Simulation summary

1. the gas-phase reaction Ge(nPr)Cl3 → GeCl3 + nPr: a collision-limit estimate on r2SCAN-D4//PBE0-D3(BJ) (remark: not checked against measurements) upper limit of log10 k∞ (k∞ in s⁻¹) at 200 °C -11.8, upper limit of log10 k∞ (k∞ in s⁻¹) at 300 °C -6.2, upper limit of log10 k∞ (k∞ in s⁻¹) at 400 °C -2.3
2. layer of adsorbed CHC on Mo/Si-terminated tetragonal MoSi2(110), 1.25 nm² cell: r2SCAN+rVV10//rev-vdW-DF2 (remark: not checked against measurements; the surface itself rearranges; at best metastable in rev-vdW-DF2) mean formation energy per adsorbate at 9.6 per nm², against CH4(g) and H2(g) 4.22 eV
3. TiN(111), with a full layer of NH in the places of the next N, reaction N-H* + MoO2Cl2 → N-MoO2Cl* + HCl (first ligand exchange), 0.93 nm² cell: transition-state theory on r2SCAN+rVV10 (remark: this method missed its lab check on barriers; a lower path may exist; other bonds change too; the path was followed in a higher electronic state) log10 of the reaction rate per free site in s⁻¹ from the gas at 1 Torr and 300 °C -0.1, log10 of the reaction rate per free site in s⁻¹ from the gas at 1 Torr and 400 °C 0.0, common logarithm of the rate constant in s⁻¹ for the adsorbed reactant to cross the barrier at 100 °C -3.7, common logarithm of the rate constant in s⁻¹ for the adsorbed reactant to cross the barrier at 200 °C -0.5, common logarithm of the rate constant in s⁻¹ for the adsorbed reactant to cross the barrier at 300 °C 1.6, common logarithm of the rate constant in s⁻¹ for the adsorbed reactant to cross the barrier at 400 °C 3.0
4. gas-phase dissociation LaH(OMe)2 → LaH(OMe) + OCH3: CCSD(T)//ωB97X-D3(BJ) (remark: not checked against measurements) bond dissociation energy (BDE) at 0 K 4.84 eV
5. Mo2N (space group I41/amd), randomly placed Al atoms on Mo sites, 12.0 per 100 lattice sites, or 18% of the Mo sites, atoms at rest, averaged over directions: PBEsol + Kubo-Greenwood (remark: not checked against measurements; the perfect host distorts too; even the perfect host changes shape in PBEsol, so it may not keep this structure) residual (zero-temperature) resistivity 137 μΩ·cm, residual resistivity per unit defect concentration 11 μΩ cm per % of sites
6. isolated neutral Ga–Ba diatomic system, lowest electronic state found, relative to the separate atoms: scalar-relativistic MP2 (remark: not checked against measurements) pair potential V(r) at r = 0.9 Å 301.7 eV, pair potential V(r) at r = 1 Å 191.8 eV, pair potential V(r) at r = 1.1 Å 126.7 eV, pair potential V(r) at r = 1.2 Å 85.90 eV, pair potential V(r) at r = 1.3 Å 59.05 eV, pair potential V(r) at r = 1.4 Å 40.86 eV
7. gaseous TiF2(NH2), name: amidodifluorotitanium: binary-encounter-Bethe (BEB) theory on Hartree-Fock orbitals with an ωB97M-V threshold (remark: not checked against measurements; Hartree-Fock's electronic state may differ from DFT's) peak total electron-impact ionisation cross-section 7.45 Å², position of the maximum in the electron ionisation cross-section 100 eV
8. the first transition state in the aqueous cleavage of the Si-Si bond of Si(SiH3)2(OH)-SiH3 (a cluster model of silicon) by HF2⁻, 1 further explicit water, etchant at 1 mol/L, associative path; at this point: Si-F forms: ωB97M-V/SMD//B3LYP-D4 Wiberg bond index of the Si–Si bond to the leaving group 0.94, IAO charge on the central Si atom 0.67 e, IAO-derived partial atomic charge on the Si being displaced 0.33 e, WBI of the forming Si–F bond 0.20
9. isolated Mo adatom on Mo(110) with 0.25 ML of Cu substituted into the surface layer: r2SCAN+rVV10 (remark: the added element's arrangement is assumed) place-exchange energy with a surface atom -1.369 eV
10. Rh (space group Fm-3m), W solute substituting for Rh at the edge dislocation with Burgers vector 1/2⟨110⟩, Burgers vector 1/2⟨110⟩, line along ⟨112⟩, glide plane (111), one defect per 9.3 Å of line: r2SCAN on PBEsol geometries (remark: this method missed its lab check in other metals) defect–dislocation binding energy, positive for attraction 0.30 eV
11. reaction [AlH(CH3)2]2(g) + 1/2 [NiCl2]2(g) → Ni(s) + Al(CH3)3(g) + Al(CH3)Cl2(g) + H2(g): rev-vdW-DF2 (remark: this method missed its lab check, putting depositions too far uphill) ZPE-uncorrected reaction energy (electronic energies only) -2.45 eV, ΔG_rxn (200 °C, each gas at 1 bar) -3.41 eV, ΔG_rxn (300 °C, each gas at 1 bar) -3.59 eV, ΔG_rxn (400 °C, each gas at 1 bar) -3.78 eV
12. adsorbate-free Cu(111), Si atom (bonded to 3 H, and to 2 Cu of the surface; one of 2 alike) of intact adsorbed Si3H8, coverage 1.14 per nm²: r2SCAN on r2SCAN+rVV10 geometries (remark: partly dissociated, with a bond stretched by over 18%) ground-state QTAIM charge of Si 1.79 e, atoms-in-molecules (AIM) charge on Si with the core vacancy present and its charge counted 0.79 e, adsorbate's uptake of Bader electrons in response to core ionisation (overstates the charge transfer) 1.08
13. hydroxyl-covered (0001) face of alpha-Al2O3 bearing 15.3 bridged OH groups per square nanometre, Hf atom (in C13H17HfO; bonded to O and 6 C, and to 3 O of the surface) of the adsorbed product of the step O-H* + Hf(MeCp)2Me(OMe) → O-Hf(MeCp)2(OMe)* + CH4, coverage 0.73 per nm²: HSE06 ΔSCF on r2SCAN+rVV10 geometries (remark: its lab check passed, but had no case like this; its calibration, in a metal, may not carry over; the product may have lower forms; less sure for a transition metal in a compound) Hf 4f7/2 core-level binding energy (CLBE, from the surface's pre-adsorption vacuum level, aligned to one measured peak) 19.99 eV
14. t-HfO2:Er (P42/nmc) with 6.25% Er on the cation sublattice and 1.56% charge-compensating V_O on the O sublattice, clamped to the polar phase's (111) plane at 0% biaxial strain, in its own lowest orientation, one quasi-random Hf30Er2O63 cell: PBEsol (remark: not checked against measurements; the tetragonal cell is distorted, and is tetragonal only on average) shortest lattice parameter of the pseudocubic cell 5.075 Å, intermediate pseudocubic lattice parameter 5.085 Å, max(a_pc, b_pc, c_pc) 5.154 Å
15. baddeleyite-type HfO2, substitutional Ta on the Hf site, charge 0, spin 1/2, about C1 symmetry, nucleus: Hf with 7 O at 2.04 to 2.24 Å, 3.42 Å from the atom with the most spin: HSE06 (remark: hardly checked against measurements for such a metal; the isotropic part lacks core polarization) Hf-177 isotropic HFCC 23.1 MHz, axial hyperfine constant b of hafnium-177 with A∥ = a + 2b -0.43 MHz
16. the aqueous conversion of [Mg(OH)2(H2O)4] (distorted octahedral, singlet) to [Mg(OH)2(H2O)3] (trigonal bipyramidal, singlet), balanced by liquid water: r2SCAN-D4/SMD//B3LYP-D4 with no outer waters (remark: not checked against measurements) ΔG°(25 °C) -8.8 kJ/mol
17. gas-phase reaction cyclo[CH(CH2CH3)CH2CH2CH2CH2] → cyclo[CH(CH2)CH2CH2CH2CH2] + CH3: ωB97M-V//PBE0-D3(BJ) (remark: not checked against measurements) heat of reaction, ΔH, at 298 K 375.1 kJ/mol
18. beta-Ga2O3, substitutional C on the O site, charge +1, spin 1/2, on the O site with 3 Ga at a mean 1.87 Å, about Cs symmetry: r2SCAN on HSE06 geometries (remark: this charge is never the stable one) total spin-up minus spin-down population of the C atoms 0.60 electrons, total spin-up minus spin-down population of the Ga atoms 0.11 electrons, total spin-up minus spin-down population of the O atoms 0.29 electrons
19. L12 Al3Sc (space group Pm-3m), r2SCAN structure: PBEsol ballistic conductance per unit area across the (001) plane 0.582 ×10¹⁵ S/m², ballistic conductance per unit area across the (110) plane 0.574 ×10¹⁵ S/m², ballistic conductance per unit area across the (111) plane 0.547 ×10¹⁵ S/m²
20. interstitial H in amorphous Ga-Zn oxide (Ga:Zn = 1:1), mean over sites: r²SCAN (remark: a learned potential made the glass; not checked against measurements; in r2SCAN it would probably ionise first at some sites) lowest barrier for a single H hop between metal atoms, charge state -1 0.78 eV
21. amorphous InGaZnO_x (In/Ga/Zn molar ratio 5/1/3), In atom (bonded to 6 O at 2.09 to 2.35 Å), defect-free, quenched sample 4: LAK on r2SCAN geometries (remark: such values missed their lab check, which had only other elements; a learned potential made the glass) QCC C_Q for In-115 -124 MHz
22. B3 AlAs, substitutional Rh on the Al site: DD-RSH-CAM ZPL of the conduction-band-to-defect transition (initial charge state +1) 1.64 eV, relaxation energy for electron capture in charge state +1 0.32 eV, average phonon energy for electron capture in charge state +1 25 meV, lower bound on the Huang–Rhys factor S for electron capture in charge state +1 12.4, classical energy barrier to non-radiative electron capture by the defect in charge state +1 1.39 eV, luminescence band maximum for radiative capture of an electron by the defect with charge +1 1.32 eV
23. hydrogen interstitial (H_i) in amorphous Ga-Zn oxide with Ga:Zn = 1:2, 156-atom sample no. 5: HSE06 (relaxed in HSE06) + transition-state theory with r2SCAN prefactors (remark: a learned potential made the glass; the activation energy is too high, to judge by measurements) log10 D_eff [cm²/s] (T = 100 °C, E_F = CBM, trapping at q = -1) -20.3, log10 D_eff [cm²/s] (T = 200 °C, E_F = CBM, trapping at q = -1) -16.4, log10 D_eff [cm²/s] (T = 300 °C, E_F = CBM, trapping at q = -1) -13.9, log10 D_eff [cm²/s] (T = 400 °C, E_F = CBM, trapping at q = -1) -12.1
24. gaseous SbI2, name: antimony diiodide: ωB97M-V without VV10//ωB97X-D3(BJ) (remark: not checked against measurements) mean electronic polarisability at zero frequency 17.2 Å³
25. Σ5 (001) twist grain boundary in fluorite NiSi2: PBEsol (remark: not checked against measurements; a lower structure may exist) grain boundary energy 0.964 J/m2
26. amorphous SiO2 surface with an OH density of 4.1 nm⁻², reaction O-H* + Hf(OtBu)4 → O-Hf(OtBu)3* + tBuOH (Hf(OtBu)4 = tetrakis(tert-butoxo)hafnium) at a full inhibitor layer of bis(dimethylamino)dimethylsilane (bound by SiMe2(NMe2)2 + H* → SiC4H12N* + C2H7N; 2.1 per nm²), 1.45 nm² cell: HSE06-D3(BJ)//r2SCAN+rVV10 (remark: not checked against measurements; crowded by its periodic images; one patch of a glass that a learned potential made; the slab has a lower form) activation barrier from the adsorbed state 1.87 eV
27. aqueous conversion of [WO2Cl2(OH)(H2O)]⁻ (distorted octahedral, singlet) to [WO2Cl2(OH)]⁻ (square pyramidal, singlet), balanced by liquid water: r2SCAN-D4/SMD//B3LYP-D4 with no outer waters (remark: not checked against measurements) ΔG°(25 °C) 6.6 kJ/mol
28. adsorbed atomic Co on Si-terminated CoSi2(111) precovered with 8.1 × 10¹⁴ Cl atoms/cm², 1.12 nm² cell: r2SCAN+rVV10//rev-vdW-DF2 (remark: the same calculation in rev-vdW-DF2 missed its lab check on clean surfaces; the surface itself rearranges) formation energy relative to Co(s) 0.01 eV, adsorption energy relative to that on the clean surface (positive = destabilized) 0.29 eV
29. reactant complex of the gas-phase ligand exchange Al(CH3)2Cl + AlCl3 → Al(CH3)Cl2 + Al(CH3)Cl2, singlet: PBE0-D3(BJ)//ωB97X-D3(BJ) (remark: not checked against measurements) H_rel (298 K, separated reactants as zero) -140.3 kJ/mol
30. isolated neutral Cl–Br diatomic system, lowest electronic state found, spin-unrestricted: scalar-relativistic r2SCAN twice the total spin projection (2S_z) at 0.5 Å 4, twice the total spin projection (2S_z) at 0.6 Å 4, twice the total spin projection (2S_z) at 0.7 Å 4, twice the total spin projection (2S_z) at 0.8 Å 0.00, twice the total spin projection (2S_z) at 0.9 Å 0.00, twice the total spin projection (2S_z) at 1 Å 0.00
31. vanadium-doped 2H-WSe2 (P63/mmc) at a doping level of 5.0×10²⁰ atoms/cm³ (3.12% W-site substitution), bulk layered crystal, periodic array of neutral dopants, at the undoped r2SCAN+rVV10 lattice, no spin-orbit coupling: LAK on r2SCAN+rVV10 geometries (remark: not checked against measurements) energy of the conduction valley at 0.25 of the way from K to H relative to the band edge (undoped host) 0.263 eV, change on doping in the energy of the conduction valley at 0.25 of the way from K to H relative to the band edge -0.024 eV, depth of the valence valley at K below the valence band edge (undoped host) 0.223 eV, change on doping in the depth of the valence valley at K below the valence band edge -0.032 eV
32. slab of Si(110) whose top-layer atoms are each capped with one H, etch step (*Si)SiF3 + HF(g) → *SiH + SiF4(g) (HF breaking the last Si-Si back bond; once the site has reacted with 2 HF), 1.25 nm² cell: HSE06-D3(BJ)//r2SCAN+rVV10 with a CCSD(T) cluster correction (remark: r2SCAN+rVV10 missed its lab check on barriers; may include the relief of strain in an etched pit) ΔE‡_rev (adsorbed products → TS) 4.63 eV